With MACE-MPA-0+D3(BJ) (machine-learned potential), we obtain for HfGeSi4O12 (#5) a bulk elastic modulus of 30 GPa.
With PBE, we obtain for NiCs2O2 (#139) a magnetic moment per atom of 0.4 Bohr magnetons per atom.
With PBE, we obtain for LuYSi2O7 (#5) (remark: doubtful) a harmonic average of the effective mass of holes over crystal directions of 2.700 mₑ.
Calculations on Zr2Si4C3Ge3 (#156) with LDA yield a calculated band gap E_g of 0.0 eV.
With PBE, we obtain for CuCo2 (#140) (at 9 gigapascals) a volume change of -4.828 %.
With PBEsol, we obtain for Al2AsSb (P-4m2) (on the lattice of Ga2AsSb) a bulk elastic modulus of 64 GPa.
Calculations on In3Lu (#221) (lattice parameters set to LaIn3 values) with PBEsol (remark: doubtful) yield a density of electronic states g(E) within roughly 0.2 eV on either side of the Fermi level of 0.404 states/eV per atom and an average Fermi velocity of 8.063 10⁵ m/s.
With PBEsol, we obtain for Ni2AuPt3Fe2 (#25) a calculated band gap E_g of 0.0 eV.